We ran rev-vdW-DF2 on Rh(hfac)(CO)2 adsorbed on Rh(111) precovered with 23.5 B per nm² (1.57 nm² cell, hfac: hexafluoroacetylacetonate) (remark: the surface itself rearranges; the layer has a lower arrangement that the search missed; the search may have missed a lower arrangement of the layer) and found that its longest C-C bond length in the adsorbate is 1.56 angstrom and its longest C-F bond length in the adsorbate is 1.36 angstrom. When adsorbed atomic N on the (100) surface of TiN (space group Fm-3m) (unreconstructed, with the step along [010], on the vicinal (501) surface with terraces 10.5 Å wide, one N per 8.4 Å of step) is calculated with RPBE on rescaled PBEsol geometries (remark: the same calculation in r2SCAN+rVV10 missed its lab check; a single point with large forces left, so relaxing it would change the energy), the step binding energy (most stable step site vs. most stable terrace site, positive if the step is favored) is 1.81 eV, the shift in step-edge energy per unit length for terrace-to-step transfer of nitrogen is -212 meV/Å, the log10 enrichment factor of the preferred step site over the preferred terrace site from dilute-limit Boltzmann statistics at 25 °C is 30.6, the log10 enrichment factor of the preferred step site over the preferred terrace site from dilute-limit Boltzmann statistics at 200 °C is 19.3 and the log10 enrichment factor of the preferred step site over the preferred terrace site from dilute-limit Boltzmann statistics at 400 °C is 13.6. We ran optB88-vdW//rev-vdW-DF2 on Cu(vtms) adsorbed on Al/Cu-terminated η2-CuAl(001) (axes b < c < a) (vtms: vinyltrimethylsilane, SiC5H12) (remark: the same calculation in rev-vdW-DF2 missed its lab check) and found that its reaction energy to form it from solid copper and gaseous CH₄, SiH₄ and H₂ is 2.02 eV. We ran PBEsol + non-self-consistent spin-orbit coupling on rescaled r2SCAN geometries on an unsupported 0.59-nm-thick nanosheet with (001) faces, made of tetragonal tantalum arsenide (TaAs) (space group I4₁md, tetragonal) (4 atomic layers, unlike faces with the top one Ta-terminated, with 8.4 H atoms/nm² adsorbed in an ordered layer on the top face, 300 K, current along the more conductive in-plane <100> axis) (remark: not checked against measurements; functionals differ widely on its moments; run without spin, though it may be magnetic) and found that its ballistic conductance divided by width (Gb/W) is 4.76 G₀/nm, its area-normalized ballistic conductance is 0.633 ×10¹⁵ S/m², its bulk-normalized ballistic conductance per area is 19.2 and its conductivity ratio σ/σ_bulk assuming equal, constant relaxation times is 15.5. We ran ωB97M-V/SMD//B3LYP-D4 on hydrolysis of the Ti–O bond in the TiO₂ cluster model Ti(OH)₃-OTi(OH)₃ by H2O in aqueous solution (3 further explicit waters, in pure water, hydrolysis) (remark: this method missed its lab check; the change with temperature is unreliable; the metal has fewer neighbors than in many solids, so may react far more easily than its film; the metal may hold too few waters; ωB97M-V's barriers on metals are below measured ones; forms with a further bridge, which can be much lower, were left out) and found that its free energy of activation ΔG_act (80 °C, max. rise from reactants or any prior minimum) is 49.9 kJ/mol, its log10 of the Eyring rate constant per bond (s⁻¹) in pure water at 80 °C is 5.5 and its log10 of the Eyring rate constant per bond (s⁻¹) in pure water at 160 °C is 4.8. We ran G0W0@ωB97X-D3(BJ)//ωB97X-D3(BJ) on gaseous AlF(NH2)2 (name: diamidofluoroaluminium) (remark: not checked against measurements) and found that its vertical ionization energy from occupied level 8 (counted from the HOMO, degenerate levels as one) is 26.4 eV and its vertical ionization energy from occupied level 9 (counted from the HOMO, degenerate levels as one) is 35.8 eV. When an O atom (bonded to C and Si; accepting an H bond from O) of intact adsorbed SiPh(OMe)3 on am-Al₂O₃ with a surface OH concentration of 7.2 per nm² (coverage 0.45 per nm²) is calculated with r2SCAN on r2SCAN+rVV10 geometries (remark: one small patch, and a learned potential made the glass; the surface is metastable, as it has a lower form), the Bader atomic charge q(O) in the electronic ground state is -1.38 e, the atoms-in-molecules (AIM) charge on O with the core vacancy present and its charge counted is -0.78 e and the ΔN_Bader of the adsorbate (core-hole state minus ground state, overestimates charge transfer) is 0.09. We ran HISS on W_Ga with an additional H near the a-SiO₂/a-InGaZnO₄ interface, model 2 (1.8 Å into the amorphous InGaZnO4 from interface 1) (remark: one site in one model; a metastable level in HSE06; the glass itself may hold the carrier; the passivant doesn't stay bonded at the defect; includes a wider rearrangement of the stack; an unsure charge correction; not checked against measurements) and found that its (+3/+2) charge transition level above the a-InGaZnO₄ VBM is 2.83 eV. We ran r2SCAN+rVV10 on yttrium-doped ZrO₂ in the polar Pca2_1 phase, Y on 12.5% of cation sites with compensating V_O on 3.12% of O sites ((001) film at -2% biaxial strain, one quasi-random Zr28Y4O62 cell) (remark: not checked against measurements; a more distorted form of the stress-free polar phase is lower) and found that its unit-cell edge length a is 5.177 angstrom, its b-axis lattice parameter is 4.999 angstrom and its c-axis length is 5.225 angstrom. We ran harmonic transition-state theory on RPBE//rev-vdW-DF2 on the reaction Ni(acac)* → Ni* + acac* on Al-terminated NiAl(100) (acac: acetylacetonate) (remark: the saddle is mainly another motion than the bond's breaking) and found that its log10 of the forward rate coefficient in s⁻¹ at 200 °C is 10.4, its log10 of the forward rate coefficient in s⁻¹ at 300 °C is 10.8, its log10 of the forward rate coefficient in s⁻¹ at 400 °C is 11.1 and its log10 of the reverse rate constant in s⁻¹ at 300 °C, per site at unit coverages is 8.6. When rutile TiO2 with 1 Sc for Ti and 1 Cl for O in 16 formula units (lowest arrangement found, stress-free, space group Cm) is calculated with DD-PBE0 on r2SCAN+rVV10 geometries (remark: not checked against measurements; the rutile cell can't hold a distortion that may lower it), the calculated VBM–CBM gap is 3.2 eV. When a (0001) slab in vacuum with 6 cation layers cleaved from bulk wurtzite ZnO (space group P6_3mc) (2×2 cell, with 4 × (NH2⁻ added on the positive face and H⁺ added on the negative face) per 36 Å² cell) is calculated with PBEsol on r2SCAN+rVV10 geometries (remark: not checked against measurements; includes the effect of the field from its faces' net charge), the slab energy in excess of the bulk crystal and free NH₃ at 0 K, divided by the total area of both surfaces is 0.838 J m⁻² and the energy with respect to bulk wurtzite (P63mc) and gas-phase NH₃ at 0 K is 157.7 meV per cation. When a Pt atom occupying a Ta lattice site in trigonal tantalum hemicarbide (Ta₂C) (space group P3̄m1, trigonal) is calculated with DFT-r2SCAN (remark: not checked against measurements), the heat of solution of platinum (references: bulk Pt and bulk Ta) is 2.39 eV. We ran r2SCAN+rVV10 with HSE06 band edges on the Ta interstitial in cubic ordered AlSb₀.₇₅As₀.₂₅ (space group P4̄3m, cubic) (an ordered alloy) (remark: a lower state may be missing; such peaks were too low in GaN) and found that its PL peak position for radiative hole capture by the +1 charge state is 0.73 eV. We ran r2SCAN ΔSCF on HSE06 geometries on a Hf atom (bonded to 6 O at 2.00 to 2.27 Å; 3.1 Å from the defect's centre; 4.4 Å into the amorphous HfO2 from the interface) at an O vacancy (charge +2; 5.5 Å into the amorphous HfO2 from the interface) in a stack of a-HfO₂/a-In₃GaZn₂O₈ stack (remark: atoms' shifts narrowly missed their lab check; one small model of the interface; includes a wider rearrangement of the stack; atoms move off their sites; the frozen core made Hf's shifts 21% too large in test molecules; not converged with the cell's size) and found that its defect-induced shift in the Hf 4f binding energy of the same atom is 0.67 eV. When the gas-phase abstraction Ru(cymene)(tmm) + F → Ru(cyclo[C(CH(CH3)2)CHCHC(CH2)CHCH])(tmm) + HF (cymene: p-cymene, tmm: trimethylenemethane) is calculated with PW6B95-D3(BJ)//ωB97X-D3(BJ) (remark: the same calculation in ωB97M-V missed its lab check on transition metals' reaction enthalpies), the heat of reaction ΔH at 298 K is -185.7 kJ/mol.